Mg5Ag6Al in C2/m, Ga substituting for Mg (site 3 of 3), 1 in 10 by GGA-PBEsol → N(E) within ~0.4 eV of EF 0.265 states/eV per atom
D0c Pt3Al, Mn on the Al site (Mn_Al), sublattice concentration 1/8 by r²SCAN (remark: doubtful: the cell's symmetry or starting geometry may have kept it from a lower structure) → N(E) within ~0.4 eV of EF 0.598 states/eV per atom, spin polarisation near the Fermi level 5.37 %
orthorhombic Ti2Ta2CoAl7 in Imm2, #44, neutral interstitial H (H_i), cell size N_atoms = 24 by HISS → N(E) within ~0.4 eV of EF 0.318 states/eV per atom, spin polarisation near the Fermi level -2.58 %, net μ_spin per cell 3.721 μB, maximum spin magnetic moment on a single atom 1.923 μB
tetragonal HfTiTaPd in P4mm, #99, W on the Ti site (W_Ti), sublattice concentration 1/8 by r²SCAN → N(E) within ~0.4 eV of EF 0.859 states/eV per atom
tetragonal Hf2CuAs4 in P-4m2, #115, Ni on the Cu site (Ni_Cu), sublattice concentration 1/4 by r2SCAN+rVV10 → N(E) within ~0.4 eV of EF 0.243 states/eV per atom
monoclinic Mn7VB8 in C2, #5, dopants close together by SOGGA → N(E) within ~0.4 eV of EF 0.690 states/eV per atom, spin polarisation near the Fermi level 24.93 %, net μ_spin per cell 22.7 μB, maximum spin magnetic moment on a single atom 1.879 μB
hexagonal Rh3Cu in P-6m2, #187, neutral Rh vacancy defect (Vac_Rh) (next to 3 Cu and 9 Rh), cell size N_atoms = 36 by vdW-DF3-opt1 (remark: doubtful: the average over energy may be far from the value at the Fermi level itself, and can even change the other way) → N(E) within ~0.4 eV of EF 1.466 states/eV per atom
hexagonal ZrCu2Ga in P6_3/mmc, #194, Nb on the Zr site (Nb_Zr), sublattice concentration 1/8 by HSE → N(E) within ~0.4 eV of EF 0.310 states/eV per atom
monoclinic Ca4Ir4RuAu3 in P2/m, #10 by GGA-PBEsol → N(E) within ~0.4 eV of EF 0.687 states/eV per atom, modulus of rigidity (Hill average) 57.04 GPa, Young's modulus (Voigt–Reuss–Hill average) 151.0 GPa, maximum zone-centre vibrational frequency of the computational cell 237.5 cm^-1, mixing energy relative to CaIrAu and CaIrRu in the Imma structure -21.59 meV atom⁻¹, ν_VRH 0.324
hexagonal Zr5AlSn3 in P6_3/mcm, #193, Si on the Al site (Si_Al), sublattice concentration 1/4 by LDA → N(E) within ~0.4 eV of EF 0.666 states/eV per atom
Ga5N4As in R3m, C substituting for N (site 2 of 4), 1 in 16 by N12 → N(E) within ~0.4 eV of EF 0.064 states/eV per atom
AgGa7 in Fm-3m, Ge substituting for Ga (next to 12 Ga), 1 in 28 by r2SCAN+SOC (remark: doubtful) → N(E) within ~0.4 eV of EF 0.377 states/eV per atom
monoclinic Y3Ir7Ni2 in C2/m, #12, neutral Ir vacancy defect (Vac_Ir) (7-fold site), cell size N_atoms = 36 by r2SCAN+SOC → N(E) within ~0.4 eV of EF 0.784 states/eV per atom
FeIr3 in P4/mmm, Be substituting for Ir (site 1 of 2), 1 in 24 by r²SCAN → N(E) within ~0.4 eV of EF 0.877 states/eV per atom, net μ_spin per cell 0.000 μB, maximum spin magnetic moment on a single atom 3.216 μB
A15 Cr by HSE → N(E) within ~0.4 eV of EF 0.403 states/eV per atom
B19 TiPd in Pmma, Au substituting for Pd, 1 in 16 by r2SCAN+SOC → N(E) within ~0.4 eV of EF 1.064 states/eV per atom
tetragonal CoPtSi in P4/nmm, #129 by rSCAN → N(E) within ~0.4 eV of EF 0.793 states/eV per atom
monoclinic Sc6Au5Ga in C2/m, #12, neutral interstitial N (N_i), cell size N_atoms = 36 by GAM → N(E) within ~0.4 eV of EF 0.908 states/eV per atom
orthorhombic ScGe in Pnma, #62, neutral Ge self-interstitial (Ge_i), cell size N_atoms = 32 by HSE → N(E) within ~0.4 eV of EF 0.383 states/eV per atom
monoclinic La3Ni4Ga2 in C2/m, #12, Cd on the Ga site (Cd_Ga), sublattice concentration 1/6 by MGGAC → N(E) within ~0.4 eV of EF 0.766 states/eV per atom
tetragonal Si4CGe3 in P-4m2, #115, Sn on the Ge site (Sn_Ge) (site 1 of 2), sublattice concentration 1/12 by rVV10 → N(E) within ~0.4 eV of EF 0.115 states/eV per atom
monoclinic La3AuAl3 in C2/m, #12, neutral La vacancy defect (Vac_La) (next to 6 Al, 2 Au and 3 La), cell size N_atoms = 42 by HSE → N(E) within ~0.4 eV of EF 0.522 states/eV per atom
Hf2Ti2Al3 in Cmmm, neutral Al-on-Ti antisite, 28-atom cell by GGA-PBEsol → N(E) within ~0.4 eV of EF 0.632 states/eV per atom
tetragonal HfTiInAl in P4mm, #99 by r2SCAN+SOC → N(E) within ~0.4 eV of EF 0.698 states/eV per atom
rhombohedral Sc2Mn3Al in R-3m, #166 by r²SCAN → N(E) within ~0.4 eV of EF 0.804 states/eV per atom
cubic Mg6AlO8 in Fm-3m, #225, neutral O vacancy defect (Vac_O) (5-fold site), cell size N_atoms = 60 by HSE → N(E) within ~0.4 eV of EF 0.355 states/eV per atom
trigonal Ba3Ta2TiO9 in P-3m1, #164, S on the O site (S_O) (next to 2 Ta), sublattice concentration 1/27 by r2SCAN+D3(BJ) → N(E) within ~0.4 eV of EF 0.252 states/eV per atom
Ca3Au4Zn7 in P-1 by GGA-PBEsol → N(E) within ~0.4 eV of EF 0.402 states/eV per atom
hexagonal V5P3 in P6_3/mcm, #193, neutral vanadium vacancy defect (Va_V) (15-fold site), cell size N_atoms = 32 by r²SCAN → N(E) within ~0.4 eV of EF 0.804 states/eV per atom
tetragonal Ti5AlSb2 in I4/mcm, #140 by r²SCAN → N(E) within ~0.4 eV of EF 0.841 states/eV per atom
rhombohedral BaIr2PdGa4 in R-3m, #166 by SG4 (remark: doubtful) → N(E) within ~0.4 eV of EF 0.384 states/eV per atom
monoclinic Y2OI2 in C2/m, #12 by r2SCAN-L → N(E) within ~0.4 eV of EF 0.495 states/eV per atom